Calculated properties

compound & symmetry & functional & E$_{f}$ [eV per atom] \\
\hline
ordered Ba0.5Sr0.5HfO3 & I-42m, No. 121 & MACE-MPA-0 (machine-learned potential) & -3.5 \\